r2SCAN+U gives RbFeF4 (I-42m) (remark: the magnetic order is undecided) a net magnetic moment of 0.83 μB per atom.
PBE gives ThOSe (P2_13) a net magnetic moment of 0.00 μB per atom.
r²SCAN gives RbAg2FeV2O8 (P-3) a formation energy of -1.91 eV per atom.
r2SCAN+rVV10 gives ordered Hg0.5Cd0.5S (P3m1) a bulk modulus of 62 GPa.
HSE06 gives AcICl3 (P2_1) a calculated least direct gap of 2.43 eV.
PBE gives defect chalcopyrite Hg2SnSe4 (I-4) a density of 6.60 g/cm³, an energy above competing phases of 0 meV/atom and a cohesive energy of 2.27 eV/atom. In experiments on it, the density is 7.03 g/cm³ (thiogallate (defect chalcopyrite)).
r²SCAN gives Rb2SbCl6 (P4/mmm) a net magnetic moment of 0.00 μB per atom.
r²SCAN gives Rb2NiAs2 (I4/m) a volume of 33.6 Å³ per atom.
r2SCAN+U predicts that TiRuO4 (I4_1/a) has a largest altermagnetic splitting of 0.46 eV, a mean altermagnetic splitting of 0.101 eV and a lead of the best altermagnetic order over the best other of 64.2 meV per magnetic atom.
PBEsol, harmonic predicts that GdPd6Ag (Fm-3m) has a lowest optical phonon at Γ (negative if imaginary) by PBEsol of 74 cm⁻¹, a highest phonon at Γ without the LO shift by PBEsol of 195 cm⁻¹, a lowest phonon among the waves that double the cell (negative if imaginary) by PBEsol of 58 cm⁻¹, a most imaginary phonon (negative, or 0 if there is none) by PBEsol of 0 cm⁻¹, a top of the phonon spectrum by PBEsol of 195 cm⁻¹ and a mean phonon frequency by PBEsol of 126 cm⁻¹.
r²SCAN predicts that BaCO3 (P41212) has a formation energy of -2.41 eV per atom. As measured, BaCO3 (witherite, Pnma) has a formation enthalpy of -1216.3 kJ/mol, or -2.5212 eV/atom (298 K).
PBE gives Rb2HgSe2 (Ibam) a formation energy of -0.84 eV per atom.
r²SCAN gives Th2MnAs2O2 (P-4m2) a volume of 19.7 Å³ per atom.
HSE06 predicts that orthorhombic NaTaO3 (Pnma) has a net magnetic moment of 0.00 μB per atom.
r²SCAN predicts that YbHfO3 (Pnma) has a density of 10.45 g/cm³, an energy above competing phases of -32 meV/atom and a cohesive energy of 7.00 eV/atom.
r²SCAN predicts that RuRhSi (Pnma) has a density of 9.85 g/cm³, an energy above competing phases of 74 meV/atom, a cohesive energy of 6.02 eV/atom and a states at Fermi level of 0.56 per eV per atom.